Simulation summary

GGA-PBEsol run on TiSiO4 (Cmmm) finished: speed of sound (shear waves, polycrystal) = 5.935 km/s, θ_D^el = 939.8 K
WC run on VNbC2 (P-6m2), at the lattice parameters of TaNbC2 finished: near-Fermi-level density of states (DOS, window half-width ≈ 0.2 eV) = 0.660 states/eV per atom, average Fermi velocity = 3.900 10⁵ m/s